First-principles data

| crystal | symmetry | case | method | remark | isotropic part of the ²⁹Si hyperfine tensor [MHz] | anisotropic part b of the silicon-29 hyperfine interaction (where A∥ = a + 2b) [MHz] |
|---|---|---|---|---|---|---|
| 4H-SiC | - | vanadium at the silicon position paired with the carbon vacancy, 4H polytype, charge +1, spin 1, on the hexagonal site of C and the hexagonal site of Si, about C3v symmetry, nucleus: Si with 3 C at 1.86 Å, 2.95 Å from the atom with the most spin, mean of 3 alike | PBEsol on HSE06 geometries | the isotropic part lacks core polarization | -13.4 | -3.68 |
| diamond cubic Si | Fd-3m | S on Si's site next to Sb on Si's site, charge 0, spin 1/2, about C3v symmetry, nucleus: Si with 4 Si at 2.36 Å, 4.46 Å from the atom with the most spin, mean of 3 alike | r²SCAN on HSE06 geometries | the cell is far too small for this state; the isotropic part lacks core polarization | -13.4 | 0.06 |
| zinc blende SiGe | F4̄3m | vanadium interstitial, an ordered alloy, charge +1, spin 2, about Td symmetry, nucleus: Si with 4 Ge at 2.38 to 2.46 Å and 1 V at 2.51 Å, 2.51 Å from the atom with the most spin, mean of 4 alike | DD-PBE0 on HSE06 geometries | the ground state is unsure; a mean over unlike nuclei or directions; the isotropic part lacks core polarization | 8.59 | 0.44 |
| hafnon (HfSiO₄) | - | cobalt at the hafnium position (Co(Hf)), charge -3, spin 1, about C2v symmetry, nucleus: Si with 4 O at 1.60 to 1.64 Å, 3.48 Å from the atom with the most spin, mean of 2 alike | r²SCAN on HSE06 geometries | the isotropic part lacks core polarization | -1.83 | -0.41 |